Computed values

r2SCAN+rVV10 predicts that Ba2CuO2Cl in R3m has a static dielectric constant of 8.

DFT-r2SCAN gives CsH4F5 in Fdd2 a static dielectric constant of 4.